Calculated properties

formula & symmetry & case & functional & remark & result \\
\hline
ZrSiO4 & I41/amd & La on Zr's site next to interstitial H, in its lowest form at each charge & r2SCAN & the pair may not be bound; not checked against measurements & (0/2-) transition level above the valence band 4.09 eV; ∂(ε(0/-2) − E_VBM)/∂P 5 meV/GPa; shift per unit pressure of the (0/-2) trap depth measured from the conduction band edge, EC − ET 23 meV/GPa \\
rhombohedral lanthanum aluminate & R3̄c & Pt replacing La & r2SCAN with HSE06 band edges & spin-orbit coupling matters here, and is left out; less sure for a partly filled d or f shell; r2SCAN misplaces the host's 4f levels; the host's gap may be too narrow & (1-/2-) double acceptor level above the valence band 3.27 eV; (1-/2-) double acceptor level below the conduction band 2.04 eV; (2-/3-) triple acceptor level above the valence band 4.12 eV; (2-/3-) triple acceptor level below the conduction band 1.20 eV \\
zircon-type hafnium silicate & - & N interstitial & r2SCAN with HSE06 band edges & a lower state may be missing; an unsure finite-size correction; the carriers may be the host's own; a charge may not be stable; the host's gap may be too narrow & (4+/3+) transition level above the valence band 0.45 eV; (4+/3+) transition level below the conduction band 6.80 eV \\
luzonite-type Ga₃AlAs₄ & - & H replacing As, an ordered alloy & G0W0 from r2SCAN + r2SCAN relaxation energies & not converged with the cell's size; not checked against measurements & (2+/0) transition level above the valence band 0.71 eV; (0/2-) transition level above the valence band 1.31 eV \\
4H-silicon carbide & - & complex of Mg replacing Si and a Si-on-C antisite, on the quasi-cubic site of C and the quasi-cubic site of Si, net spin 0 μB at charge 0 and 1 μB at charge -1 & HISS & this method missed its lab check & acceptor ionization energy (0/1-) 1.63 eV; (0/1-) acceptor level below the conduction band 2.06 eV \\
HfZrO₄ (HZO) & Pc & La replacing Hf, net spin 3 μB at charge +2 and 2 μB at charge +1 & DD-r2SCAN & the same atoms are lower as another defect; the spin is unsure; the host itself traps this carrier about as well & (2+/1+) double donor level above the valence band 0.81 eV; (2+/1+) double donor level below the conduction band 5.52 eV \\
ZnO (zinc oxide) & - & complex of Na replacing Zn and S replacing O, in its lowest form at each charge & r2SCAN & the pair may not be bound; its two charges lie on unlike sites or axes; one charge would lose its carrier to a band; not checked against measurements & (1+/1-) transition level above the valence band -0.04 eV; ∂(ε(+1/-1) − E_VBM)/∂P -10 meV/GPa; shift per unit pressure of the (+1/-1) trap depth measured from the conduction band edge, EC − ET 20 meV/GPa \\
AlN (aluminum nitride) & - & complex of Sc replacing Al and Ti replacing Al, in its lowest form at each charge & DD-r2SCAN & not checked against measurements & (1+/0) donor level above the valence band 3.95 eV; ∂(ε(+1/0) − E_VBM)/∂P 12 meV/GPa; shift per unit pressure of the (+1/0) trap depth measured from the conduction band edge, EC − ET 32 meV/GPa \\